Computed values

ordered HgTe0.5S0.5 in P4/mmm, no. 123 by WC => density of states within about 0.2 eV of the Fermi level 0.523 states/eV per atom, mean Fermi velocity 6.339 10⁵ m/s
La3MnSb5 in P6_3/mcm, no. 193 by DFT-PBEsol => volume 26.3 Å³ per atom
Ca4Ni4AlCd in Pmmm, no. 47 by PET-OMat-S (machine-learned potential) => lowest optical phonon at the zone centre (negative if imaginary) 65.52 cm⁻¹
Fe6Pt3PdNi2 in P4/mmm, no. 123 by DFT-PBEsol => transverse speed of sound in a polycrystal 2.939 km/s, elastic Debye temperature 419.7 K